Relaxed structures from a DFT study of gaseous Mg(OH)(dmap); name: (1-dimethylamino-2-propoxo)(hydroxo)magnesium

They can include metastable forms and fragments. An ion may have rearranged or come apart. Learned potentials proposed many of the starting structures.

The neutral form of Mg(OH)(dmap) (5 C, 13 H, 1 Mg, 1 N and 2 O atoms, singlet), relaxed in ωB97X-D3(BJ):
22
pbc="F F F"
Mg 1.442 -0.35 -1.272
O 3.195 -0.781 -1.195
H 3.952 -0.99 -1.736
O -0.223 0.076 -1.985
C -1.198 0.394 -1.044
C -2.581 -0.089 -1.48
C -0.846 -0.22 0.33
N 0.583 -0.017 0.659
C 1.039 -0.913 1.727
C 0.866 1.381 1.011
H -1.265 1.499 -0.912
H -2.572 -1.182 -1.619
H -3.36 0.17 -0.742
H -2.844 0.372 -2.443
H -1.011 -1.309 0.271
H -1.491 0.177 1.139
H 0.852 -1.958 1.44
H 0.515 -0.708 2.679
H 2.121 -0.786 1.873
H 0.564 2.046 0.189
H 0.318 1.684 1.923
H 1.945 1.504 1.188

The cation of Mg(OH)(dmap) (5 C, 13 H, 1 Mg, 1 N and 2 O atoms, charge +1, doublet), relaxed in ωB97X-D3(BJ):
22
pbc="F F F"
Mg 0.158 -0.709 -2.981
O 0.379 -1.277 -4.611
H 0.494 -1.567 -5.509
O 0.053 -0.183 -1.229
C -0.875 0.303 -0.341
C -2.307 -0.116 -0.669
C -0.544 -0.22 1.119
N 0.766 0.19 1.5
C 1.881 -0.661 1.172
C 1.012 1.551 1.923
H -0.823 1.41 -0.282
H -2.396 -1.214 -0.69
H -3.035 0.283 0.054
H -2.582 0.279 -1.661
H -0.598 -1.317 1.112
H -1.278 0.206 1.818
H 1.726 -1.659 1.61
H 2.822 -0.222 1.525
H 1.879 -0.766 0.07
H 0.072 2.038 2.208
H 1.715 1.547 2.771
H 1.482 2.103 1.089

The anion of Mg(OH)(dmap) (5 C, 13 H, 1 Mg, 1 N and 2 O atoms, charge -1, doublet), relaxed in ωB97X-D3(BJ):
22
pbc="F F F"
Mg -0.875 -1.187 -1.518
O 0.547 -0.914 -2.742
H 0.478 -1.193 -3.657
O -0.61 -1.923 0.242
C 0.086 -1.118 1.116
C 1.32 -1.825 1.693
C 0.532 0.192 0.426
N -0.547 0.751 -0.404
C -1.684 1.187 0.399
C -0.054 1.823 -1.264
H -0.551 -0.831 1.993
H 1.005 -2.737 2.223
H 1.879 -1.182 2.399
H 1.992 -2.124 0.871
H 0.883 0.944 1.168
H 1.367 -0.036 -0.257
H -2.101 0.334 0.95
H -2.47 1.58 -0.264
H -1.393 1.98 1.121
H 0.727 1.416 -1.922
H 0.342 2.675 -0.671
H -0.876 2.187 -1.9

The neutral form of Mg(dmap) (5 C, 12 H, 1 Mg, 1 N and 1 O atoms, doublet), relaxed in ωB97X-D3(BJ):
20
pbc="F F F"
Mg -1.149 1.231 1.729
O -1.332 1.651 -0.084
C -0.636 0.877 -1.002
C -0.071 1.722 -2.145
C 0.51 0.119 -0.303
N 0.065 -0.475 0.978
C -0.875 -1.582 0.754
C 1.206 -0.932 1.775
H -1.31 0.118 -1.463
H -0.894 2.241 -2.658
H 0.614 2.487 -1.745
H 0.472 1.108 -2.884
H 1.307 0.844 -0.06
H 0.95 -0.661 -0.955
H -1.76 -1.221 0.211
H -0.408 -2.393 0.165
H -1.199 -1.992 1.722
H 1.771 -1.729 1.255
H 0.853 -1.323 2.741
H 1.886 -0.09 1.968

The cation of Mg(dmap) (5 C, 12 H, 1 Mg, 1 N and 1 O atoms, charge +1, singlet), relaxed in ωB97X-D3(BJ):
20
pbc="F F F"
Mg -1.082 1.153 1.563
O -1.343 1.778 -0.102
C -0.654 0.923 -0.999
C -0.06 1.72 -2.152
C 0.475 0.145 -0.279
N 0.039 -0.474 1.022
C -0.876 -1.616 0.772
C 1.215 -0.931 1.795
H -1.37 0.189 -1.42
H -0.865 2.251 -2.679
H 0.654 2.469 -1.774
H 0.456 1.065 -2.872
H 1.289 0.85 -0.038
H 0.892 -0.644 -0.928
H -1.766 -1.279 0.219
H -0.369 -2.388 0.17
H -1.186 -2.063 1.728
H 1.774 -1.695 1.23
H 0.888 -1.369 2.749
H 1.888 -0.085 1.995

The anion of Mg(dmap) (5 C, 12 H, 1 Mg, 1 N and 1 O atoms, charge -1, singlet), relaxed in ωB97X-D3(BJ):
20
pbc="F F F"
Mg -1.498 1.708 1.836
O -1.336 1.636 -0.087
C -0.63 0.861 -0.973
C -0.071 1.692 -2.138
C 0.533 0.12 -0.28
N 0.123 -0.544 0.95
C -0.856 -1.591 0.739
C 1.25 -1.004 1.731
H -1.284 0.08 -1.439
H -0.901 2.193 -2.661
H 0.602 2.475 -1.749
H 0.484 1.073 -2.868
H 1.295 0.871 -0.006
H 1.008 -0.603 -0.986
H -1.761 -1.172 0.277
H -0.469 -2.41 0.088
H -1.146 -2.022 1.71
H 1.838 -1.799 1.214
H 0.897 -1.404 2.695
H 1.923 -0.159 1.945
